Calculated properties

rhombohedral BeCs₄As₂ (R-3m, no. 166)
functional: mBEEF
heat of formation: -0.52 eV/atom

rhombohedral carbon dioxide (R-3c, no. 167), under an applied pressure of 2 GPa
functional: HSE06+D3
remark: doubtful
hole conductivity effective mass (directional harmonic mean): 3.956 m₀

monoclinic chlorine (P2₁/c, no. 14)
functional: HSE06+D3
remark: doubtful: it relaxed to a cell whose proportions differ from the given one's by over 8%
calculated VBM–CBM gap: 4.45 eV

kesterite SnHgCu₂Se₄
functional: SCAN0
calculated E_g^dir: 0.897 eV
experimental value: SnHgCu2Se4 (tetragonal, I-42m): band gap = 0.17 eV

trigonal MoV₂O₆ (P-31m, no. 162), constrained to the Ta₂MoO₆ lattice
functional: HSE03
remark: doubtful
calculated VBM–CBM gap: 0.72 eV

triclinic GaHgBr₄ (P-1, no. 2), (001) plane strained biaxially by +4.5%
functional: r2SCAN+D3(BJ)
volume: 33.2 A^3/atom

trigonal InAu₂Pd (P3m1, no. 156), -2.25% uniaxial deformation along [11-20]
functional: DFT (r2SCAN)
remark: doubtful
E(ε) − E(0): -0.676 meV per atom

Li14P2N6O3 (P-3), -2.4% biaxial strain in the (0001) plane
functional: DFT-PBEsol
electron effective mass m*: 0.70 m₀

tetragonal Zn₂Cu₄MnMg (P4/mmm, no. 123), (100) plane strained biaxially by -3%
functional: PBEsol+DMFT
maximum long-time d-shell magnetic moment in the paramagnetic phase: 3.236 μB
largest unscreened (instantaneous) d-shell local moment: 3.411 μB

AlGaNAs (Pmm2), Pmm2 order with 44% unlike pairs
functional: DFT (r2SCAN)
lattice constant a: 3.559 Å
unit-cell parameter b: 3.589 Å
cell length c: 15.08 Å
ρ_calc: 4.801 g/cc
mean nearest-neighbour distance: 2.105 Å

monoclinic molybdenum diselenide (C2/m, no. 12), (100) plane strained biaxially by +1.5%
functional: rVV10
calculated VBM–CBM gap: 0.00 eV
experimental value: unstrained MoSe2 (2H, P63/mmc): band gap = 1.1 eV (bulk, indirect)

IrCo2Ni (I4/mmm)
functional: DFT-PBEsol
DOS within ~0.2 eV of E_F: 1.424 states/eV per atom
mean carrier speed at the Fermi energy: 2.784 10⁵ m/s

rhombohedral HgRb₂Cs₂Sb₂ (R-3m, no. 166)
functional: GLLB-SC
calculated VBM–CBM gap: 2.43 eV

monoclinic Zn₂Au₉ (C2/m, no. 12)
functional: DFT (r2SCAN)
⟨d⟩ from the Au site to its 12 NNs: 2.889 Å

ZnPd3 (P63/mmc)
functional: DFT (r2SCAN)
DOS within ~0.2 eV of E_F: 0.956 states/eV per atom
C11: 181.5 GPa
C12: 191.2 GPa
C13: 128.2 GPa
C33: 258.5 GPa
C44: 18.41 GPa

MgLuNi2P2 (P-3m1)
functional: DFT-PBEsol
C33: 101.7 GPa
C44: 40.05 GPa
Voigt-Reuss-Hill Poisson ratio ν_VRH: 0.299
polycrystalline longitudinal elastic wave velocity v_l: 5.053 km/s
transverse wave speed c_T in a polycrystalline solid: 2.704 km/s
θ_D from the mean sound velocity: 365.1 K

CH3SiNO (Pnma), at 4 GPa
functional: DFT (LDA)
calculated VBM–CBM gap: 5.05 eV

tetragonal Ga₅CoFe₄ (P4/mmm, no. 123), (001) plane strained biaxially by -1%
functional: PBEsol+DMFT
maximum long-time d-shell magnetic moment in the paramagnetic phase: 0.716 μB
largest unscreened (instantaneous) d-shell local moment: 1.812 μB
quasiparticle mass enhancement: 1.800

2H delafossite cuprous chromite, (0001) plane strained biaxially by +0.75%
functional: DFT (r2SCAN)
calculated VBM–CBM gap: 1.71 eV
experimental value: unstrained CuCrO2 (R-3m): band gap = 3.2 eV

tetragonal Ga₃Co₄Cr (P4/mmm, no. 123), under an applied pressure of 8 GPa
functional: DFT-PBEsol
volume: 11.0 A^3/atom

orthorhombic Ni₂Ag₇ (Fmmm, no. 69)
functional: SOGGA11
DOS within ~0.2 eV of E_F: 0.646 states/eV per atom
relative total energy (I4/mmm phase taken as zero): 13.12 meV per atom

Sr4Pd8Bi3Sb (Fmm2), +1.5% biaxial strain in the (010) plane
functional: DFT-PBEsol
DOS within ~0.4 eV of E_F: 0.476 states/eV per atom
E(ε) − E(0): 3.198 meV per atom
average in-plane stress (tensile positive): 1.414 GPa

trigonal MoTiSe₂Te₂ (P3m1, no. 156), (0001) plane strained biaxially by +0.8%
functional: vdW-DF-cx
remark: doubtful: the average over energy may be far from the value at the Fermi level itself, and can even change the other way
DOS within ~0.2 eV of E_F: 0.320 states/eV per atom

orthorhombic vanadium digermanide (Fddd, no. 70)
functional: DFT (LDA)
remark: doubtful: it includes the strain energy of another functional's geometry
heat of formation: -0.19 eV/atom